DFT results

palladium at the asymmetric Σ9 (111)/(1̄1̄5)[11̄0] tilt boundary in face-centered cubic copper, most stable site, solute coverage of 1 atom per 1.00 nm² / r2SCAN meta-GGA / shortest Pd-Cu distance from the solute: 2.56 Å / Bader charge of the Pd solute: -0.38 e / Voronoi volume of the Pd solute: 13.2 Å³